α-Al2O3 (R-3c), C on O's site next to N on O's site, charge 0, spin 1/2, about C1 symmetry
functional: PBEsol on HSE06 geometries
sum of Al atomic spin populations: 0.15 electrons
sum of C atomic spin populations: 0.58 electrons
sum of N atomic spin populations: 0.09 electrons
sum of O atomic spin populations: 0.18 electrons

atomic H adsorbed on β-Si3N4(0001) with 6.0 F and 6.0 NH per nm², coverage 0.67 per nm²
functional: r2SCAN+rVV10
shortest nonbonded H···H distance between adsorbate and surface: 2.27 angstrom

HBr adsorbed on 4H-SiC(0001), with one H on each top Si atom, coverage 1.02 per nm², intact
functional: r2SCAN+rVV10
shortest nonbonded H···H distance between adsorbate and surface: 1.93 angstrom
maximum change in Br–H bond length upon adsorption: 0.006 angstrom

cubic boron monoarsenide, Zn at the B position, charge -1, no free-carrier scattering, 1e20 defects/cm³
functional: r2SCAN + T-matrix and Boltzmann transport
remark: this method missed its lab check on dopants that give free carriers
mode-averaged phonon scattering rate at 1.5 THz due solely to defect-induced mass disorder: 0.13 ns⁻¹
mode-averaged phonon scattering rate at 2 THz due solely to defect-induced mass disorder: 0.49 ns⁻¹
mode-averaged phonon scattering rate at 3 THz due solely to defect-induced mass disorder: 4.0 ns⁻¹
mode-averaged phonon scattering rate at 4 THz due solely to defect-induced mass disorder: 30 ns⁻¹
mode-averaged phonon scattering rate at 6 THz due solely to defect-induced mass disorder: 21 ns⁻¹
mode-averaged phonon scattering rate at 8 THz due solely to defect-induced mass disorder: 12 ns⁻¹

initially bare bixbyite Y2O3(111), after adsorbing 4.6 HCl per nm², 1.94 nm² cell
functional: r2SCAN+rVV10
remark: a rebuilt layer, which a real surface needn't reach
vacuum level shift relative to the unmodified surface, referenced to the electrostatic potential deep in the slab: 0.75 eV

interstitial-type H defect near the boundary of non-crystalline Al₂O₃ on non-crystalline InGaZnO₄, 5.2 Å into the amorphous Al2O3 from interface 2, bonded to 1 O at charge +1, bonded to 3 Al at charge -1
functional: TASK
remark: one site in one model; its depth differs with its charge; the same calculation in HSE06 missed its lab check
effective correlation energy U_eff at charge state 0: -3.53 eV

Si(100)-(2×1) slab fully H-capped at the dimers, one H per dimer atom, etch step (*Si)2(*SiH)SiH + HF(g) + H2O(g) → (*Si)2(*SiH)SiF + H2(g) + H2O(g) (HF replacing H, with H2O as the proton's relay), 1.18 nm² cell
functional: RPBE//r2SCAN+rVV10
remark: not checked against measurements
co-adsorption energy of both molecules before reaction (negative if bound): 0.06 eV
energy change of reaction, separated reactants to products after desorption: -0.85 eV
energy of the adsorbed product state with respect to the separated reactants: -0.78 eV
co-desorption energy of the two gaseous products: -0.08 eV

W-terminated WC-type WC(0001) / fcc Rh(111) junction, listed from the bottom up, matched at 13:16 surface cells, strained by up to 1.2%, each crystal's close-packed rows turned from the last one's by 14°
functional: r²SCAN
remark: an idealized interface; a lower structure may exist
net QTAIM charge per unit area of the lower WC: 5.4 e/nm²
net Bader charge of the upper Rh normalised to interface area: -5.4 e/nm²

isolated neutral Cl–Ni diatomic system, lowest electronic state found, spin-unrestricted
functional: scalar-relativistic r2SCAN
⟨S²⟩ at 1.1 Å: 0.75
⟨S²⟩ at 1.2 Å: 0.76
⟨S²⟩ at 1.3 Å: 0.76
⟨S²⟩ at 1.4 Å: 0.76
⟨S²⟩ at 1.5 Å: 0.76
⟨S²⟩ at 1.6 Å: 0.77

gaseous AlMe2(AsH3)⁺, singlet, cation of: (arsine)dimethylaluminium
functional: ωB97X-D3(BJ)
centre-to-ligand Al–C distance: 1.917 angstrom
Al–As interatomic distance: 2.563 angstrom
smallest ∠(As–Al–C): 107 degrees
largest ∠As–Al–C: 108 degrees
C–Al–C angle: 144 degrees

wurtzite AlN (P63mc), Zr on Al's site next to a vacancy of N, in its lowest form at each charge
functional: DD-r2SCAN
remark: not checked against measurements
defect relaxation volume in charge state -1 at EF = E_VBM: 7.6 Å3
trace of the relaxation volume tensor for q = -1, EF at the CBM: 0.6 Å3
linear strain dependence of the formation energy under in-plane biaxial tension on (001), defect charge -1, Fermi level pinned at the valence band edge: -277 meV/%
minimum ∂E_form/∂ε over orientations, uniaxial tension along [100] with lateral relaxation, charge state -1, Fermi level at Ev: -134 meV/%
maximum strain derivative of the defect formation energy over orientations, uniaxial tension along [100], charge state -1, Fermi level at the VBM: -81 meV/%

the gas-phase dissociative electron attachment e⁻ + Zr(NH2)4 → Zr(NH2)3⁻ + NH2
functional: PBE0-D3(BJ)//ωB97X-D3(BJ)
remark: not checked against measurements
0 K thermochemical threshold energy: 4.07 eV

PSG with a 1:8 P:Si atomic ratio (modeled as Si₃₂P₄O₇₄), reaction P-O + H2 → P-H + H-O of one molecule with one P-O bond, at one 1.59 Å bond picked as typical, with the attacked P bonded to 4 O, and the leaving O to 2 P at an angle of 133° to the bond, with the molecule beside it, before it reacts
functional: r2SCAN+rVV10
remark: the glass is a bond-switching model
q_Bader(attacked P): 3.79 e
leaving O Bader charge: -1.57 e
q_Bader(attacking H of the molecule): 0.06 e
Bader charge on the transferred H atom: -0.06 e

zinc at the [1-10] tilt Σ11 (113) symmetric coincidence-site-lattice grain boundary in FCC Ir, one solute atom per 0.86 nm²
functional: r²SCAN
remark: only its sign was checked against measurements
Rice-Wang change in work of separation per solute atom, solute left in its as-cleaved position (negative if embrittling): -0.71 eV
solute-induced change in work of separation, without solute migration to a more stable surface site: -0.13 J/m^2

substitutional nitrogen impurity (N_O) in amorphous InGaZnO₄, at an O site originally bonded to Zn at 1.91 Å, In at 2.09 Å, In at 2.18 Å, In at 2.27 Å, Fermi level at the conduction band minimum, against ½N2 and ½O2
functional: DD-PBE0
remark: a learned potential made the glass; not checked against measurements, and a related check on crystals missed; a single hole may be bound too weakly; one site in one model
energy required to form the defect in charge state 0: 4.88 eV

single-atom P adsorbate on the mixed Co+Si termination of CoSi₂(110)
functional: rev-vdW-DF2
minimum bond length from adsorbed-species phosphorus to surface silicon: 2.24 angstrom
minimum bond length from adsorbed-species phosphorus to surface cobalt: 2.39 angstrom